Computed values

With r2SCAN meta-GGA, we obtain for an In atom (bonded to 6 O at 2.08 to 2.41 Å) in a-InGaZnO4 cooled at a rate of 3 × 10¹² K/s (defect-free, quenched sample 7) (remark: such values missed their lab check, which had only other elements; a learned potential made the glass) an indium-115 quadrupolar coupling C_Q of -86 MHz and a η (EFG) of 0.48.
With optB88-vdW//r²SCAN+rVV10, we obtain for the reaction [C4H12NSi]* + Ru(C6H6)(chd) → [C4H12NSi]Ru(C6H6)* + chd (Ru(C6H6)(chd) = (benzene)(1,3-cyclohexadiene)ruthenium) at a full inhibitor layer of bis(dimethylamino)dimethylsilane (bound by SiMe2(NMe2)2 + H* → SiC4H12N* + C2H7N; 0.7 per nm²) on SiOCH model surface of methylated a-SiO2 (2.8 Si-CH3/nm², 1.4 OH/nm²) (1.45 nm² cell) (remark: not checked against measurements; one patch of a glass that a learned potential made; the slab may have a lower form) an overall reaction energy, separated reactants to separated products of 2.05 eV.